DFT results

Calculations on ordered RuSi₀.₂₅Ge₀.₇₅ (R3, No. 146) with DFT-PBEsol yield a density ρ of 9.787 g/cc, an average nearest-neighbor distance of 2.423 Å, a length of lattice vector a of 6.812 Å, a lattice parameter c of 8.237 Å and a ⟨d⟩ from the Ru site to its 13 NNs of 2.744 Å. Calculations on FeNi (Pm-3m, No. 221) with DFT-PBEsol yield a density ρ of 8.599 g/cc, an average nearest-neighbor distance of 2.431 Å, a length of lattice vector a of 2.807 Å and a ⟨d⟩ from the Ni site to its 8 NNs of 2.431 Å. Experimentally, FeNi (tetrataenite, P4/mmm) has a density of 8.275 g/cm³ (calculated from cell). With DFT-PBE, we obtain for Zr₂HfSe₆ (P-3m1, No. 164) a density ρ of 6.476 g/cc, an average nearest-neighbor distance of 2.840 Å, a length of lattice vector a of 4.654 Å, a lattice parameter c of 11.41 Å and a ⟨d⟩ from the Se site to its 4 NNs of 2.851 Å. With DFT-PBEsol, we obtain for ZrGe₃O₈ (Pmmm, No. 47) a density ρ of 5.837 g/cc, an average nearest-neighbor distance of 1.914 Å, a length of lattice vector a of 2.973 Å, a b-axis lattice constant of 6.436 Å, a lattice parameter c of 6.498 Å and a ⟨d⟩ from the Ge site to its 6 NNs of 1.931 Å.